Computed values

K4ZnF6 in R-3c was studied in r2SCAN meta-GGA, where its distance to the next valence band equals 0.00 eV.